First-principles data

Calculations on ordered Sc₀.₂₅Al₀.₇₅N (#38) with r²SCAN+rVV10 yield a formation enthalpy of -1.61 eV atom⁻¹.